DFT results

Compound & Symmetry & Case & Method & Remark & Result \\
\hline
Fe$_2$Co$_3$PtNi$_6$ & Pm & ε$_{biax}$ = +2% in the (010) plane & WC & - & electronic density of states near the Fermi level (within about 0.4 eV) 1.040 states/eV per atom; spin polarisation near the Fermi level -57.39 %; largest local magnetic moment (spin contribution) 2.788 μB \\
CuPt-ordered InP$_{0.5}$As$_{0.5}$ & R3m & - & PBEsol & - & density ρ 5.229 g/cm3; mean NN distance 2.566 Å; a 4.223 Å; unit cell dimension c 20.70 Å; ⟨d⟩ from the As site to its 4 NNs 2.612 Å \\
Pb$_4$S$_2$SeTe & R3m & - & PBEsol & doubtful & CBM effective mass 0.14 m0 \\
PtNi5Si3 & Amm2 & - & WC & - & electronic density of states near the Fermi level (within about 0.2 eV) 0.264 states/eV per atom \\
t-ZrO$_2$ & - & (001) biaxial strain, ε$_∥$ = +3.6%, ε$_⊥$ = 0 & PBEsol & - & strain energy E$_s$ 48.62 meV/atom; mean in-plane stress (negative in compression) 18.43 GPa \\
ordered Sn$_{0.5}$Si$_{0.5}$C & P3m1 & P3m1 site ordering, fraction of unlike pairs = 12% & SevenNet-l3i5 (machine-learned potential) & - & energy per atom referenced to the P3m1-ordered phase with 25% unlike pairs 5.075 meV/atom \\
Co$_6$NiAg$_6$Si$_2$ & Fd$\bar{3}$m & - & PBE & - & cell volume per atom 14.2 Å^3/atom \\
VCr$_2$GaO$_6$ & C2 & - & PBE+U & - & a 9.688 Å; b-axis length 5.088 Å; unit cell dimension c 8.824 Å; lattice parameter β (conventional cell) 107.9 ° \\